1. Ge₂BiGa₃S₈ (space group C222): PBE near-Fermi-level density of states (DOS, window half-width ≈ 0.4 eV) 0.193 states/eV per atom
2. CrZrSr₂O₆ (space group P4/mmm): PBEsol near-Fermi-level density of states (DOS, window half-width ≈ 0.2 eV) 0.389 states/eV per atom, electron spin polarization in an energy window around EF 99.99 %, maximum site-projected spin moment 1.844 μB